Computed values

compound  space group  case  method  result
tetragonal Ba₂CaSb₂  I4̄2d  -  DFT-HSE06  calculated band gap Eg 0.74 eV
rhombohedral barium fluorotitanate  R3̄m  -  a fit to the RPA's screening (on r2SCAN's bands)  inverse screening length 1.43 Å⁻¹
orthorhombic Ba₃Ir  Cmcm  -  optB86b-vdW  crystallographic density Dx 6.27 g cm⁻³; formation energy ΔEcp relative to the most competing phases 29 meV atom⁻¹; density of states at the Fermi energy 0.84 per eV per atom
cubic CoNi₃Be₄  Im3̄m  spin-orbit: if heavy  DFT-r2SCAN  300 K resistivity of 8-nm-wide square nanowires from r2SCAN, corrected for spin-orbit interaction where applicable 28.2 micro-ohm cm
La5Sn3O  I4/mcm  -  r2SCAN+rVV10  compression modulus 49 GPa
cubic Zr₄N₃  Pm3̄m  -  DFT-r2SCAN  average volume per atom 13.8 A^3/atom
monoclinic Sr₂CeHfO₆  P2₁/c  -  DFT-r2SCAN  G-modulus 68 GPa; modulus of elasticity 175 GPa
tetragonal ScMnPt₂  P4/mmm  -  DFT-r2SCAN  average volume per atom 15.9 A^3/atom